First-principles data

* SmNpN2Te in P21/m, monoclinic: DFT-HSE06 (remark: 4f levels left out) calculated band gap 0.81 eV
* Bi2Ga2Cr2O9 in Pbam, orthorhombic: DFT-HSE06 calculated band gap 3.10 eV
* AlHCl4 in C2/c, monoclinic: DFT-HSE06 calculated band gap 6.75 eV
* Na2TlFeO4 in P2/m: DFT-HSE06 calculated band gap 2.64 eV
* Li3Ni2Fe2O8 in P-1: DFT-HSE06 calculated band gap 1.00 eV
* La2SiO4(CN2) in P-1, triclinic: DFT-HSE06 calculated band gap 5.20 eV
* BiOF in Pbcm: DFT-HSE06 calculated band gap 4.41 eV [experiment: BiOF (P4/nmm): band gap 3.4 eV]
* Cs2LiErBr6 in R-3m, rhombohedral: r2SCAN+rVV10 (remark: 4f levels left out) calculated band gap 4.74 eV
* Ti5Mo in P4/mmm, tetragonal: DFT-r2SCAN calculated band gap 0.00 eV
* SrDyIO6 in P-31c: DFT-HSE06 (remark: 4f levels left out) calculated band gap 4.53 eV
* Ta6MoCr in I4/mmm, tetragonal: DFT-r2SCAN calculated band gap 0.00 eV
* SrLa2Br8 in C2/m, monoclinic: DFT-HSE06 calculated band gap 4.33 eV
* ZnTa2O6 (zinc tantalate) in C2/m, monoclinic: DFT-HSE06 calculated band gap 5.63 eV [experiment: ZnTa2O6 (Pbcn): band gap 4.36 eV]
* CuSnTeO6 in C2/c, monoclinic: DFT-HSE06 calculated band gap 3.35 eV
* BaEu2Si3O10 in P21/m, monoclinic: DFT-HSE06 calculated band gap 3.38 eV
* Ti2Se3 in P-31c, trigonal: DFT-HSE06 calculated band gap 0.89 eV
* AuAsO4 in I-4: DFT-HSE06 calculated band gap 3.73 eV
* RbMnP in P4/nmm, tetragonal: DFT-HSE06 calculated band gap 1.94 eV
* CaW3O9 in P21/m, monoclinic: DFT-HSE06 calculated band gap 0.00 eV
* SrBe2As2 in P-3m1, trigonal: DFT-HSE06 calculated band gap 1.14 eV
* La2Br2Cl3 in C2/m, monoclinic: r2SCAN+rVV10 calculated band gap 0.00 eV
* Y4GeSb2Te in P2/m, monoclinic: DFT-HSE06 calculated band gap 0.00 eV
* C16H16S8 in P21/c, monoclinic: r2SCAN+rVV10 calculated band gap 3.59 eV
* LaNiAl6 in P4/mmm, tetragonal: DFT-r2SCAN calculated band gap 0.00 eV
* C22H18CdN8O8 in P-1: r2SCAN+rVV10 calculated band gap 2.93 eV
* Sr7CaCo4Fe4O24 in R3m, rhombohedral: DFT-HSE06 calculated band gap 0.00 eV
* Ca4S3 in R-3m: DFT-HSE06 calculated band gap 0.00 eV
* Mg2GeO4 in Fd-3m: DFT-HSE06 calculated band gap 5.22 eV [experiment: Mg2GeO4 (spinel, Fd-3m): optical gap 5.1 eV (film, spectroscopic ellipsometry)]
* Cu2SiTe3 in Fdd2, orthorhombic: r2SCAN+rVV10 calculated band gap 0.33 eV
* La4Cu2In5 in P2/m, monoclinic: DFT-r2SCAN calculated band gap 0.00 eV
* C13H18N2O in P21, monoclinic: r2SCAN+rVV10 calculated band gap 3.40 eV
* MnFeSe2 in P-4m2, tetragonal: DFT-HSE06 calculated band gap 1.95 eV